First-principles data

Formula; Space group; Functional; Remark; Energy of formation [eV per atom]
Sc₃Te₂Se; P3̄m1; RPA@r2SCAN; doubtful: it includes the strain energy of another functional's geometry; -1.4
ZnAuAgMgCa; C222₁; r2SCAN+D3(BJ)-ATM+SOC; -; -0.4
ordered CuGaSeTe₀.₅S₀.₅; C2; DFT-PBEsol; -; -0.4
In₃Sc₂YTe₆; C2/m; r2SCAN+SOC; -; -1.0